Simulation summary

Rb2MgBr4 (space group #139) was studied in r²SCAN+rVV10, where its ΔE_f equals -1.88 eV atom⁻¹. Within DFT-HSE06, fluorite-type tin(IV) oxide (space group #225) is found to have a ΔE_f of -1.38 eV atom⁻¹. Experiment gives SnO2 (rutile, P42/mnm) a formation enthalpy of -138.8 kcal/mol. Within DFT-r2SCAN, half-Heusler ThPtSn is found to have a ΔE_f of -1.18 eV atom⁻¹. Within DFT-r2SCAN, Pb2ScPaO6 (space group #146) is found to have a ΔE_f of -2.77 eV atom⁻¹. ZrAs (space group Cmcm) was studied in DFT-PBE, where its ΔE_f equals -0.94 eV atom⁻¹. Within DFT-PBE, Li2EuGeS4 (space group I-42m) is found to have a ΔE_f of -1.24 eV atom⁻¹. Ti6RuB2 (space group #65) was studied in DFT-r2SCAN, where its ΔE_f equals -0.53 eV atom⁻¹. Within r²SCANh, silver(III) fluoride (AgF3) (space group #167) is found to have a ΔE_f of -1.11 eV atom⁻¹. Within HSE06+D3, Cu2WSe4 (space group I-42m) is found to have a ΔE_f of -0.27 eV atom⁻¹. Within DFT-r2SCAN, La3Sb2As (space group P-3m1) is found to have a ΔE_f of -1.62 eV atom⁻¹. Pd2GaSn (space group #11) was studied in DFT-r2SCAN, where its ΔE_f equals -0.52 eV atom⁻¹. manganese selenophosphate (MnPSe3) (space group #148) was studied in r²SCAN+rVV10, where its ΔE_f equals -0.50 eV atom⁻¹. KF3 (space group #62) was studied in r²SCAN+rVV10, where its ΔE_f equals -1.62 eV atom⁻¹. Within DFT-r2SCAN, ErZnAsO (space group #129) is found to have a ΔE_f of -2.06 eV atom⁻¹. Within DFT-PBE, Sr3Nb2O8 (space group #166) is found to have a ΔE_f of -2.90 eV atom⁻¹. LiNbO3-type FeScO3 (space group #161) was studied in r²SCAN+U+rVV10, where its ΔE_f equals -2.80 eV atom⁻¹. Within DFT-r2SCAN, Rb2O3(ClO4) (space group #44) is found to have a ΔE_f of -0.69 eV atom⁻¹. Within DFT-r2SCAN, Ba3BiMn3N3 (space group Fmmm) is found to have a ΔE_f of -0.68 eV atom⁻¹. Within DFT-r2SCAN, KFeCoP2 (space group #119) is found to have a ΔE_f of -0.53 eV atom⁻¹. common salt (NaCl) (space group #2) was studied in DFT-r2SCAN, where its ΔE_f equals -2.00 eV atom⁻¹. As measured, NaCl (phase not stated) has a formation enthalpy of -411 kJ/mol (from Born-Haber cycle sum). Sc2Sb (space group #129) was studied in DFT-PBE, where its ΔE_f equals -0.79 eV atom⁻¹. tolovkite (IrSbS) (space group P213) was studied in DFT-PBE, where its ΔE_f equals -0.47 eV atom⁻¹. half-Heusler LiAlSn was studied in DFT-PBE, where its ΔE_f equals -0.18 eV atom⁻¹. RbCuHfS3 (space group Cmcm) was studied in r²SCAN+rVV10, where its ΔE_f equals -1.49 eV atom⁻¹.